## monoclinic Mn2FeBe3 in Cm
DFT (r2SCAN) results
enthalpy of formation: -0.04 eV/atom

## monoclinic CoMnSe2 in Cm
DFT (r2SCAN) results
enthalpy of formation: -0.56 eV/atom

## Cs2Cu2TiSe4 in P42/mcm
r2SCAN+rVV10 results
enthalpy of formation: -1.15 eV/atom

## monoclinic LuYTaVO8 in P2
DFT (r2SCAN) results
enthalpy of formation: -3.36 eV/atom